DFT results

Q: What does PBEsol give for ordered ZnSn0.5Si0.5N2 (I-4)?
A: The K_0 is 176 GPa.

Q: What does rVV10 give for VPb2I6 (C2/m)?
A: The K_0 is 18 GPa.

Task: estimate the EAM (force field) result for TiMo2Pt (Ama2).
Answer: K_0 213 GPa

Task: estimate the MACE-MPA-0 (machine-learned potential) result for CuInNO (Pmc21).
Answer: K_0 97 GPa

Q: What does PBEsol give for LaPtGe3 (I4mm)?
A: The K_0 is 107 GPa.

Task: estimate the PBEsol result for ordered FeRh3Al0.5Ga1.5 (I4mm).
Answer: K_0 218 GPa

Q: What does PBEsol give for Tl2WCl6 (Fm-3m)?
A: The K_0 is 21 GPa.

Q: What does HSE06 give for ordered In0.75Ga0.25Sb (P-4m2)?
A: The K_0 is 46 GPa.

Q: What does PET-MAD-S 1.6 (machine-learned potential) give for ordered Cs0.5K2.5Bi (P3m1)?
A: The K_0 is 11 GPa.

Q: What does PBEsol give for W3Ru (Pm-3n)?
A: The K_0 is 327 GPa.

Q: What does MACE-MPA-0 (machine-learned potential) give for LaInSeS (Pm)?
A: The K_0 is 43 GPa.

Q: What does PET-OMAD-S (machine-learned potential) give for SnSi5 (P2/m)?
A: The K_0 is 76 GPa.